Mn2InB2 (Cmmm)
functional: DFT-HSE06
ΔHf: 0.5 eV per atom

Nb2Ru (P4/mmm)
functional: DFT-HSE06
ΔHf: -0.3 eV per atom